{"compound": "Al4TeSeS2", "system": "sheet", "method": "WC", "remark": "doubtful", "electron affinity (EA) [eV]": 3.80}
{"compound": "Ge2S3Se", "system": "sheet", "method": "PBEsol", "remark": "doubtful", "electron affinity (EA) [eV]": 5.66}
{"compound": "CdPSe3", "system": "sheet, +2% biaxial strain in its plane", "method": "HSE06@PBE", "electron affinity (EA) [eV]": 4.08}
{"compound": "GeSc2Se4", "system": "sheet, in-plane strain: -1.5%, biaxial", "method": "vdW-DF-C09", "remark": "doubtful", "electron affinity (EA) [eV]": 5.01}
{"compound": "Zr2SnS6", "system": "sheet", "method": "PBE", "electron affinity (EA) [eV]": 5.94}
{"compound": "bismuth(III) sulfide", "system": "sheet", "method": "PBE", "electron affinity (EA) [eV]": 5.36}
{"compound": "lead selenide", "system": "sheet", "method": "LDA", "electron affinity (EA) [eV]": 3.54}
{"compound": "Bi2SeTe2", "system": "sheet, uniaxial ΔL/L0 = -2% along the in-plane direction orthogonal to a shortest lattice vector", "method": "PBE", "remark": "doubtful", "electron affinity (EA) [eV]": 4.83}
{"compound": "Ti2S3Se", "system": "sheet", "method": "r2SCAN+SOC", "electron affinity (EA) [eV]": 5.67}
{"compound": "HfSn2S5Se", "system": "sheet, +2.4% biaxial strain in its plane", "method": "PBE", "electron affinity (EA) [eV]": 5.62}
{"compound": "Bi2Te3", "system": "sheet", "method": "HSE06", "electron affinity (EA) [eV]": 4.18}
{"compound": "BiSbSe3", "system": "sheet, +2.25% biaxial strain in its plane", "method": "PBE0@PBE", "remark": "doubtful", "electron affinity (EA) [eV]": 4.89}
{"compound": "GeBi2Te4", "system": "sheet, uniaxial ΔL/L0 = +0.5% along the in-plane direction orthogonal to a shortest lattice vector", "method": "PBE", "remark": "doubtful", "electron affinity (EA) [eV]": 4.33}
{"compound": "lead(II) oxide", "system": "sheet", "method": "LDA", "electron affinity (EA) [eV]": 2.44}
{"compound": "WMoO6", "system": "sheet, +0.5% uniaxial strain along a shortest lattice vector", "method": "rev-vdW-DF2", "remark": "doubtful", "electron affinity (EA) [eV]": 7.27}
{"compound": "chromium triiodide", "system": "sheet, in-plane strain: +3%, biaxial", "method": "PBE", "electron affinity (EA) [eV]": 4.27}